Calculated properties

With DFT-LDA, we obtain for the (0001) facet of HfPd$_3$ (R-3m) (18.3 Å slab) a calculated VBM–CBM gap of 0.0 eV.
Calculations on the (010) facet of UFeSi (Pnma) (7.7 Å slab) with HSE06 hybrid DFT (remark: doubtful: it includes the strain energy of another functional's geometry) yield a surface energy σ of 1.6 J/m2.
Calculations on the (110) surface of Mg5Ni (P4/mmm) (8.8 Å film) with HISS yield an electronic density of states near the Fermi level (within about 0.2 eV) of 0.413 states/eV per atom.
Calculations on Li4Ba2AsP3 (Amm2) with HSE06 hybrid DFT yield a conduction-band effective mass of 0.38 mₑ.
With DFT (PBEsol), we obtain for the (001) facet of Y$_4$CoPd (C2/c) (10.2 Å slab) a surface energy σ of 1.1 J/m2.
With MS1, we obtain for Sr2TaNbO7 (Amm2) (remark: doubtful: it includes the strain energy of another functional's geometry) a formation energy per atom of -3.1 eV/atom.
Calculations on a P atom occupying a Se lattice site ($\mathrm{P_{Se}}$) (site 1 of 4) in HfPt$_4$S$_2$Se$_8$ (P-3m1) (x_P = 12.5%) with r2SCAN+D3(BJ) yield a unit cell dimension a of 3.675 Å, a c of 26.62 Å, an average distance from the impurity site to the 3 nearest atoms of 2.585 Å and a relative variation of the volume per atom of -3.506 %.
Calculations on the (100) surface of YRh2B2C (I4/mmm) (3.7 Å film) with HSEsol yield a workfunction of 4.2 eV.